First-principles data

| Crystal | System | Method | Remark | Result |
|---|---|---|---|---|
| loss of fluorine from Al(CH3CH(CH2)CH3)2F* to form Al(CH3CH(CH2)CH3)2* and F* on aluminum-terminated Al3Ta(110) | - | harmonic transition-state theory on optB88-vdW//rev-vdW-DF2 | the same calculation in rev-vdW-DF2 missed its lab check on barriers | log10 of the forward rate constant in s⁻¹ (200 °C) 7.0; log10 of the forward rate constant in s⁻¹ (300 °C) 8.3; log10 of the forward rate constant in s⁻¹ (400 °C) 9.1; log10 of the backward rate constant in s⁻¹ (300 °C, per site at unit coverages) 13.1; log10 of the reaction probability per collision from the gas (300 °C) 0.0 |
| Ir(CO)3(ads) → Ir(CO)2(ads) + CO(ads) on IrSi(011) with Si termination, axes b < a < c | - | harmonic transition-state theory on RPBE//rev-vdW-DF2 | - | log10 of the forward rate constant in s⁻¹ (200 °C) 7.8; log10 of the forward rate constant in s⁻¹ (300 °C) 8.7; log10 of the forward rate constant in s⁻¹ (400 °C) 9.4; log10 of the backward rate constant in s⁻¹ (300 °C, per site at unit coverages) 2.9 |
| surface dissociation step CH3CHCH* + * → CH3CCH* + H* on Co/Si-terminated CoSi2(110) | - | harmonic transition-state theory on RPBE//rev-vdW-DF2 | - | log10 of the forward rate constant in s⁻¹ (200 °C) 4.7; log10 of the forward rate constant in s⁻¹ (300 °C) 6.1; log10 of the forward rate constant in s⁻¹ (400 °C) 7.0; log10 of the backward rate constant in s⁻¹ (300 °C, per site at unit coverages) 7.8 |
| SiFI* dissociation to SiI* and F* on C54-phase TiSi2(131) with mixed Si/Ti termination (indexed with a < b < c) | - | harmonic transition-state theory on r2SCAN+rVV10//rev-vdW-DF2 | the same calculation in rev-vdW-DF2 missed its lab check on barriers | log10 of the forward rate constant in s⁻¹ (200 °C) 11.0; log10 of the forward rate constant in s⁻¹ (300 °C) 11.3; log10 of the forward rate constant in s⁻¹ (400 °C) 11.6 |
| surface reaction Al(N(CH3)2)3(ads) + RhCl(CO)2(ads) → Al(N(CH3)2)3Cl(ads) + Rh(CO)2(ads) on Al/Rh-terminated RhAl(110) | - | harmonic transition-state theory on r2SCAN+rVV10//rev-vdW-DF2 | the same calculation in rev-vdW-DF2 missed its lab check on barriers | log10 of the forward rate constant in s⁻¹ (200 °C, per site at unit coverages) 1.2; log10 of the forward rate constant in s⁻¹ (300 °C, per site at unit coverages) 3.3; log10 of the forward rate constant in s⁻¹ (400 °C, per site at unit coverages) 4.7; log10 of the backward rate constant in s⁻¹ (300 °C, per site at unit coverages) -0.7 |
| H loss from adsorbed cyclopentadienyl to give cyclo[CCHCHCHCH]* and H* on Mo(321) | - | harmonic transition-state theory on r2SCAN+rVV10//rev-vdW-DF2 | the same calculation in rev-vdW-DF2 missed its lab check on barriers | log10 of the forward rate constant in s⁻¹ (200 °C) 6.6; log10 of the forward rate constant in s⁻¹ (300 °C) 7.7; log10 of the forward rate constant in s⁻¹ (400 °C) 8.4; log10 of the backward rate constant in s⁻¹ (300 °C, per site at unit coverages) 4.0 |
| decomposition of surface-bound CH3CH2CH2 to surface-bound CH3CH2CH and hydrogen adatom on Ni(111) | - | harmonic transition-state theory on rev-vdW-DF2 | this method missed its lab check on barriers | log10 of the forward rate constant in s⁻¹ (200 °C) 9.8; log10 of the forward rate constant in s⁻¹ (300 °C) 10.4; log10 of the forward rate constant in s⁻¹ (400 °C) 10.8; log10 of the backward rate constant in s⁻¹ (300 °C, per site at unit coverages) 7.2 |
| Al(CH3)3_ad → Al(CH3)2_ad + CH3_ad on CuAl2(001) (θ phase, Al-terminated, 4.1 preadsorbed CH3/nm²) | simulation cell of 1.46 nm² in the surface plane | harmonic transition-state theory on optB88-vdW//rev-vdW-DF2 | the same calculation in rev-vdW-DF2 missed its lab check on clean surfaces' barriers; the surface itself rearranges; the saddle has no imaginary mode on a rigid slab; may be too fast, as any rise to the separated fragments isn't counted | log10 of the forward rate constant in s⁻¹ (200 °C) 6.9; log10 of the forward rate constant in s⁻¹ (300 °C) 7.7; log10 of the forward rate constant in s⁻¹ (400 °C) 8.2 |
| decomposition of surface-bound CH2CHCCH to surface-bound CHCHCCH and hydrogen adatom on Rh(211) | - | harmonic transition-state theory on RPBE//rev-vdW-DF2 | - | log10 of the forward rate constant in s⁻¹ (200 °C) 8.8; log10 of the forward rate constant in s⁻¹ (300 °C) 9.6; log10 of the forward rate constant in s⁻¹ (400 °C) 10.2; log10 of the backward rate constant in s⁻¹ (300 °C, per site at unit coverages) 8.7; log10 of the reaction probability per collision from the gas (300 °C) 0.0 |
| the reaction MoO2Cl2* + H* → MoO2Cl* + HCl* on Si-terminated Mo3Si(110) | - | harmonic transition-state theory on optB88-vdW//rev-vdW-DF2 | the same calculation in rev-vdW-DF2 missed its lab check on barriers | log10 of the forward rate constant in s⁻¹ (200 °C, per site at unit coverages) 2.0; log10 of the forward rate constant in s⁻¹ (300 °C, per site at unit coverages) 4.1; log10 of the forward rate constant in s⁻¹ (400 °C, per site at unit coverages) 5.6; log10 of the backward rate constant in s⁻¹ (300 °C, per site at unit coverages) 8.4 |
| surface dissociation step CH3NCHC* + * → CH2NCHC* + H* on Co/Si-terminated CoSi(100) | - | harmonic transition-state theory on r2SCAN+rVV10//rev-vdW-DF2 | the same calculation in rev-vdW-DF2 missed its lab check on barriers; the slab's lower magnetic state isn't used | log10 of the forward rate constant in s⁻¹ (200 °C) -0.9; log10 of the forward rate constant in s⁻¹ (300 °C) 1.5; log10 of the forward rate constant in s⁻¹ (400 °C) 3.2; log10 of the backward rate constant in s⁻¹ (300 °C, per site at unit coverages) 8.9 |
| decomposition of surface-bound RuO(OH) to surface-bound RuO2 and hydrogen adatom on Ru(10-11) | - | harmonic transition-state theory on RPBE//rev-vdW-DF2 | - | log10 of the forward rate constant in s⁻¹ (200 °C) 4.4; log10 of the forward rate constant in s⁻¹ (300 °C) 6.0; log10 of the forward rate constant in s⁻¹ (400 °C) 7.1; log10 of the backward rate constant in s⁻¹ (300 °C, per site at unit coverages) 3.3 |
| loss of one H atom from adsorbed CHNH2 to the surface, forming CHNH* and H*, on Si-terminated MoSi2(112) in the tetragonal phase | - | harmonic transition-state theory on optB88-vdW//rev-vdW-DF2 | the same calculation in rev-vdW-DF2 missed its lab check on barriers; the surface itself rearranges | log10 of the forward rate constant in s⁻¹ (200 °C) 3.5; log10 of the forward rate constant in s⁻¹ (300 °C) 5.0; log10 of the forward rate constant in s⁻¹ (400 °C) 6.1 |
| the reaction AlH2(CH3)* → AlH2* + CH3* on Al/Ir-terminated IrAl(110) | - | harmonic transition-state theory on optB88-vdW//rev-vdW-DF2 | the same calculation in rev-vdW-DF2 missed its lab check on barriers; a bond is so stretched that an adsorbate may be little more than its pieces; the barrier may be far too high, as the path may not begin at the reactant's lowest pose | log10 of the forward rate constant in s⁻¹ (200 °C) -2.2; log10 of the forward rate constant in s⁻¹ (300 °C) 0.2; log10 of the forward rate constant in s⁻¹ (400 °C) 1.9; log10 of the backward rate constant in s⁻¹ (300 °C, per site at unit coverages) 6.2 |
| (CH3)3CNH2(ads) → CH3C(CH3)CH3(ads) + NH2(ads) on mixed-terminated (N/Ti) TiN(100) | - | harmonic transition-state theory on RPBE//rev-vdW-DF2 | - | log10 of the forward rate constant in s⁻¹ (200 °C) -2.0; log10 of the forward rate constant in s⁻¹ (300 °C) 0.9; log10 of the forward rate constant in s⁻¹ (400 °C) 3.0; log10 of the backward rate constant in s⁻¹ (300 °C, per site at unit coverages) 3.0; log10 of the reaction probability per collision from the gas (300 °C) -16.0 |
| surface reaction CH3CHC(O)CCHCHC* + O* ⟶ CH3CC(O)CCHCHC* + OH* on the Ir(111) slab | - | harmonic transition-state theory on r2SCAN+rVV10//rev-vdW-DF2 | the same calculation in rev-vdW-DF2 missed its lab check on barriers | log10 of the forward rate constant in s⁻¹ (200 °C, per site at unit coverages) -0.4; log10 of the forward rate constant in s⁻¹ (300 °C, per site at unit coverages) 2.0; log10 of the forward rate constant in s⁻¹ (400 °C, per site at unit coverages) 3.7; log10 of the backward rate constant in s⁻¹ (300 °C, per site at unit coverages) 2.9 |